DFT results

1. ordered Ba0.5Sr0.5Sb2O6 (space group P2/m, #10), -2.25% biaxial (001) strain at constant perpendicular cell length: DFT-PBE electron effective mass 0.43 m_e
2. spinel CdS4Y2, biaxially strained by -0.5% in the (001) plane: DFT-r2SCAN electron effective mass 0.26 m_e
3. ordered AlTe0.5Se0.5 (space group R3m, #160): LDA+SOC electron effective mass 0.34 m_e
4. beta-tridymite SiO2 (space group P63/mmc), -1.2% uniaxial strain along [11-20]: LAK electron effective mass 0.61 m_e [expt.: SiO2 (amorphous): electron mass 0.5 m_e (film, tunnelling effective mass, thermally grown thin oxide, Fowler-Nordheim tunnelling)]
5. ordered Mg0.75Zn0.25Te (space group P-43m, #215), biaxially strained by +2% in the (111) plane: TPSS electron effective mass 0.17 m_e
6. Cl3Cs2I3Te (space group R3m, #160): DFT-r2SCAN electron effective mass 0.48 m_e
7. theta-Al2O3: GLLB-SC electron effective mass 0.42 m_e
8. ordered In0.5Al0.5N (space group P3m1, #156): PBE+D3 electron effective mass 0.12 m_e
9. cubic O3PbTi: DFT-PBE (remark: doubtful) electron effective mass 0.69 m_e
10. NbO4Y (space group P-4m2, #115), under 10 GPa pressure: DFT-PBEsol (remark: doubtful) electron effective mass 0.57 m_e
11. Al3BN4 (space group C2/m, #12): GLLB-SC electron effective mass 1.01 m_e
12. LiBiSCl2 (space group Cmcm): r2SCAN+D3(BJ) electron effective mass 0.42 m_e